| compound | space group | case | theory | remark | result | measured |
|---|---|---|---|---|---|---|
| CrMn3Nb2Ru6 | C2/m | - | HSE06 | - | mean density of states in a window of roughly ±0.4 eV centred on EF 0.371 states/eV per atom; spin polarization P close to the Fermi level 53.66 %; largest on-site spin moment 4.019 μ_B | - |
| Mg2Ir3Ga | R-3m | - | SevenNet-l3i5 (machine-learned potential) | without LO-TO splitting | top zone-centre optical mode 294 cm-1 | - |
| Na5H4F | R-3m | +0.5% biaxial strain in the (0001) plane | HSE06 | - | strain perpendicular to the (0001) plane -0.175 % | - |
| CuS2Sc | P-4m2 | - | r2SCAN | - | median photon energy hν for optical transitions 4.239 eV | - |
| MoPO5 | C2/c | - | r2SCAN | - | unit-cell parameter a 7.380 Å; b 7.362 Å; lattice parameter c 7.305 Å; ρ 3.979 g/cm3; average nearest-neighbor distance ⟨dNN⟩ 1.628 Å; lattice angle β of the conventional cell 119.5 degrees | MoPO5 (P4/n): density 4.19 g/cm³ (single crystal, X-ray density, X-ray diffraction) |
| HfIn5Ir | P4/mmm | - | r2SCAN | - | ρ 10.33 g/cm3; average nearest-neighbor distance ⟨dNN⟩ 2.847 Å; unit-cell parameter a 4.583 Å; lattice parameter c 7.234 Å; mean first-shell distance ⟨R⟩ for the In site 3.100 Å | - |
| C8H7SbTe2 | P21 | -1.5% biaxial strain in the (001) plane, other dimensions held | r²SCAN+SOC | - | calculated Eg^dir 0.696 eV | - |
| HgNa | R-3m | - | LDA | - | calculated electronic band gap 0.0 eV | - |
| Cl4HgK2 | C2/m | - | r2SCAN | doubtful | reciprocal of the direction-averaged inverse hole effective mass 1.526 m₀ | - |
| ruthenium monoboride (RuB) | P-6m2 | - | TPSS | - | mean density of states in a window of roughly ±0.2 eV centred on EF 0.277 states/eV per atom; Fermi-surface average of vF 6.598 10⁵ m/s | - |
| Mg2SnS2Te | P3m1 | - | TASK | - | reciprocal of the direction-averaged inverse hole effective mass 0.600 m₀ | - |
| Rh3Cu2Ag2 | I4/mmm | - | r²SCAN+D3(BJ)-ATM | doubtful: it includes the strain energy of another functional's geometry | total-energy difference E − E(ordered Cmcm) -19.16 meV/atom | - |